When ordered Mg₀.₂₅Zn₀.₇₅SiO₃ in C2, no. 5 is calculated with r2SCAN+D3(BJ)-ATM (remark: doubtful: it includes the strain energy of another functional's geometry), the enthalpy of mixing ΔH_mix from the Ibam end members ZnSiO₃ and MgSiO₃ is -1.979 meV atom⁻¹.